Computed values

compound  symmetry  case  functional  remark  result
clean (0001) surface of ruthenium  -  tricarbonyl(1,3-cyclohexadiene)ruthenium adsorbed on a full inhibitor layer of acetic acid (bound by AcOH → C2H3O2* + ½ H2; 7.6 per nm²), less one molecule per cell,, supercell area 1.57 nm², p<sub>gas</sub> = 10 Pa  transition-state theory on optB88-vdW//r2SCAN+rVV10  not checked against measurements; with estimated vibrations  base-10 logarithm of the equilibrium fractional coverage of the intact adsorbate at 250 °C, without reactions -9.0
AlMe2(OiPr) adsorbed on Si(100)-(2×1), with one F on each dimer atom  -  coverage 0.85 per nm², reacted: AlC5H13OF (with F from the surface, on Si)  ωB97M-V//r2SCAN+rVV10  not checked against measurements; counts from the monomer, though the vapour can be largely dimers; other products may be lower  reaction energy for chemisorption from the gas, with reaction at the surface (negative = exothermic) -2.16 eV
Si2N2O  Cmc21  N on O's site next to interstitial H, charge 0, atom: N with 1 H at 1.02 Å and 2 Si at 1.71 Å, part of the defect  r2SCAN ΔSCF  such values missed their lab check  N 1s binding energy shift with respect to the pristine bulk 0.10 eV; N 1s initial-state CLS vs. defect-free bulk -0.10 eV; final-state contribution to the N 1s core-level shift relative to the perfect crystal 0.20 eV
amorphous Al2O3 with 7.2 OH per nm²  -  dichlorobis(cyclopentadienyl)hafnium adsorbed, 1.11 nm² cell  r2SCAN+rVV10  one patch of a glass that a learned potential made; the slab has a lower form  nearest-neighbor distance from the molecule's Hf to surface O 2.14 Å; nearest-neighbor distance from the molecule's Cl to surface H 2.14 Å; max. Δd/d<sub>0</sub> of the molecule's Hf-Cl bonds on adsorption 12 %; net Bader charge on the adsorbed molecule -0.03 e
Zn-W co-doped wurtzite AlN with 25% Zn and 8.33% W on the cation sites  -  zero pressure, one Al<sub>32</sub>Zn<sub>12</sub>W<sub>4</sub>N<sub>48</sub> SQS  r2SCAN  the gap is narrow, which makes responses unsure  ε<sub>11</sub>^S (static, ⊥ c) 10.52; κ<sub>33</sub> (static, fixed strain) 11.91
bare amorphous InGaZnO4  -  surface Zn atom (bonded to 3 O, and to N of the adsorbate; 1.6 Å below the adsorbate-free surface's top heavy atom) beside reacted SiH3(NMe2) (split into C2H8NSi (on O and Zn) and H (on Ga)), coverage 0.86 per nm²  r2SCAN+rVV10  one small patch, and a learned potential made the glass; other products may be lower  Zn-O bond length (min) 1.92 Å; d<sub>max</sub>(Zn–O) 2.05 Å; surface–adsorbate Zn–N bond length 2.09 Å
gaseous Mo(NH3)  -  name: amminemolybdenum  B2GP-PLYP-D3(BJ)//ωB97X-D3(BJ)  not checked against measurements; spin-contaminated; the ion is at best metastable  anion vertical detachment energy 0.30 eV
TaBr4 adsorbed on Si-terminated TaSi2(10-12)  -  -  r2SCAN+rVV10//rev-vdW-DF2  the same calculation in rev-vdW-DF2 missed its lab check  adsorption energy E<sub>ads</sub> (negative = bound) -3.08 eV; reaction energy of formation from solid tantalum, gaseous HBr and gaseous H<sub>2</sub> -5.73 eV